Calculated properties

HSE run on interstitial O in amorphous InGaZnO4, at a site where it rests at charge 0 as a peroxide ion, with O bonded to Ga at 1.86 Å, and O bonded to Zn at 2.01 Å, In at 2.15 Å (remark: a learned potential made the glass; not checked against measurements, and a related check on crystals missed; the RPA puts such levels lower in energy; one site in one model; includes a lasting rearrangement of the glass) finished: E_CBM - E(0/2-) = 1.12 eV